| Compound | Symmetry | Theory | Remark | Result |
|---|---|---|---|---|
| Ag | - | RPBE + Boltzmann transport with electron-phonon scattering | - | resistivity due to electron-phonon scattering at 295 K 2.15 μΩ cm; EMFP at 295 K (ρλ product / phonon-limited resistivity) 41.4 nm |
| Li2PtGa | F-43m | PBEsol + Boltzmann transport with electron-phonon scattering | the same calculation in r2SCAN missed its lab check | resistivity due to electron-phonon scattering at 295 K 8.27 μΩ cm; EMFP at 295 K (ρλ product / phonon-limited resistivity) 10.3 nm |
| Cu2ScAl | Fm-3m | PBEsol + Boltzmann transport | the same calculation in r2SCAN missed its lab check | resistivity due to electron-phonon scattering at 295 K 13.7 μΩ cm; resistivity due to electron-phonon scattering at 373 K 17.7 μΩ cm; resistivity due to electron-phonon scattering at 673 K 32.5 μΩ cm |
| CaNi2P2 | I4/mmm | PBEsol + Boltzmann transport | the same calculation in r2SCAN missed its lab check | a-axis phonon-limited resistivity at 295 K 16.1 μΩ cm; c-axis phonon-limited resistivity at 295 K 8.07 μΩ cm; phonon-limited electrical resistivity at 295 K, averaged over directions 12.1 μΩ cm |